First-principles data

Formula & System & Theory & Remark & Result \\
\hline
amorphous HfO2 with 6.7 OH per nm² & reaction C4H7O2* + H* → C3H8 + CO2* at a full inhibitor layer of butanoic acid (bound by nPrCOOH + OH* → C4H7O2* + H2O; 5.0 per nm²), 1.19 nm² cell & optB88-vdW//r²SCAN+rVV10 & r2SCAN+rVV10 missed its lab check on layers' densities and losses; one patch of a glass that a learned potential made & activation barrier 2.90 eV \\
a-InGaZnO (In:Ga:Zn = 3:2:1) & metal atom (of those within 4 Å) whose 1s level changes most at an O vacancy (charge +2) & LAK on r²SCAN geometries & such values missed their lab check, which had only other elements; a learned potential made the glass & size of the quadrupole coupling C_Q of ¹¹⁵In (mean over 4 sites where that is In) 268 MHz; size of the quadrupole coupling C_Q of ¹¹⁵In (lowest of 4 sites where that is In) 185 MHz; size of the quadrupole coupling C_Q of ¹¹⁵In (highest of 4 sites where that is In) 325 MHz; scatter (1σ) of the size of the quadrupole coupling C_Q of ¹¹⁵In (over 4 sites where that is In) 62 MHz \\
amorphous InGaZnO4 quenched at 3 K/ps & O atom (bonded to 2 In and 2 Zn; 2.17 Å from the defect) at interstitial H (charge -1; as H on metal; nearest metals In at 1.8 Å, Zn at 1.9 Å, Zn at 2.1 Å, Zn at 2.3 Å and In at 3.2 Å) & DFT-r2SCAN & such values missed their lab check; a learned potential made the glass; usually not the lowest form at this charge; includes a lasting rearrangement of the glass & quadrupole coupling C_Q of ¹⁷O 3.17 MHz; field-gradient asymmetry η 0.22 \\
uncovered (110) face of molybdenum & In atom (in C2H6In; bonded to 2 C, and to 4 Mo of the surface) of the adsorbed product of the step InMe3 → InMe2* + Me*, adsorption density 0.89 nm⁻² & r²SCAN+rVV10 & the product may have lower forms & shortest bond length In-C 2.16 Å; longest bond length In-C 2.58 Å; shortest bond length In-Mo (to the surface) 2.72 Å; longest bond length In-Mo (to the surface) 3.15 Å; height above the adsorbate-free surface's top heavy atom 2.3 Å \\